formula & case & method & remark & result \\
\hline
reaction CH* → C* + H* on Al-terminated γ-TiAl(110) & - & harmonic transition-state theory on rev-vdW-DF2 & this method missed its lab check on barriers & log10 of the forward rate coefficient in s⁻¹ at 200 °C 1.8; log10 of the forward rate coefficient in s⁻¹ at 300 °C 3.8; log10 of the forward rate coefficient in s⁻¹ at 400 °C 5.2; log₁₀(k_−1/s⁻¹), reverse step, per site with θ = 1 for each reacting adsorbate, T = 300 °C 3.4 \\
the gas-phase reaction Fe(dmp)3 → Fe(dmp)2 + dmp & dmp: 3-dimethylaminopropyl & PBE0-D3(BJ) & a ground state's spin is unsure & Fe-C internuclear distance to the outgoing ligand in the undissociated reactant 2.012 Å; Fe-N internuclear distance to the outgoing ligand in the undissociated reactant 2.934 Å; summed Wiberg-Mayer bond order to the departing ligand 0.68; relaxed force constant of the bond that breaks 163 N/m; Bader charge of the leaving ligand in the reactant -0.32 e; electronic dissociation energy to unrelaxed fragments 220 kJ mol⁻¹ \\